| Formula | Case | Theory | Remark | Core-level Mg 2p binding-energy shift (relative to the perfect crystal) [eV] |
|---|---|---|---|---|
| rock-salt MgO | F_O–V_Mg complex, charge -1, atom: Mg with 5 O at 2.02 to 2.14 Å and 1 F at 2.18 Å, 2.2 Å from the defect | HSE06 ΔSCF on r2SCAN geometries | such values missed their lab check, which had only other elements; the frozen core may make Mg's shifts 10 to 20% too large | 0.01 |